Computed values

HSE predicts that the (100) surface plane of monoclinic CoInNiSb (P2_1, #4) (film thickness 14.6 Å) has a density of states within about 0.2 eV of the Fermi energy of 0.352 states/eV per atom.

GGA-PBEsol gives trigonal As2MgO6 (P-31m, #162) (remark: without LO-TO splitting) a highest phonon wavenumber at q = 0 (without LO–TO splitting) of 728 cm⁻¹.

r²SCAN gives a rhodium atom occupying a magnesium lattice site in tetragonal C2Mg (P4_2/mnm, #136) (on 1 of 16 sublattice sites) a total magnetic moment per cell of 1 Bohr magnetons and a maximum site-projected spin moment of 0.644 Bohr magnetons.

GGA-PBEsol predicts that Co3PtAl4 (R3) has a net magnetization of 0.09 μB per atom.